Simulation summary

Ag3 Ru1 Sc4 (P4/mmm) was studied in PBEsol, where its lowest optical phonon at the zone centre (negative if imaginary) equals 61.94 cm⁻¹.
Within PBEsol, Cu2 P1 S4 (I-42m) is found to have a lowest optical phonon at the zone centre (negative if imaginary) of 96.96 cm⁻¹.
Within r²SCAN, Co1 Ga1 Ir1 Sc1 (F-43m) is found to have a lowest optical phonon at the zone centre (negative if imaginary) of 176.8 cm⁻¹.
Within PET-OMAD-S (machine-learned potential), Al3 Pd1 Ta2 (P63/mmc) is found to have a lowest optical phonon at the zone centre (negative if imaginary) of 95.55 cm⁻¹.
Ca1 F12 Sb2 (C2) was studied in rVV10, where its lowest optical phonon at the zone centre (negative if imaginary) equals 52.06 cm⁻¹.
Within PBEsol, Al4 Cu2 Ni3 Pt1 (P3m1) is found to have a lowest optical phonon at the zone centre (negative if imaginary) of 74.73 cm⁻¹.
Hg2 Se4 Te1 Zn3 (R3m) was studied in MACE-MPA-0+D3(BJ) (machine-learned potential), where its lowest optical phonon at the zone centre (negative if imaginary) equals 13.68 cm⁻¹.
Within MACE-MPA-0 (machine-learned potential), Al2 C2 Ta3 Zr1 (P3m1) is found to have a lowest optical phonon at the zone centre (negative if imaginary) of 58.37 cm⁻¹.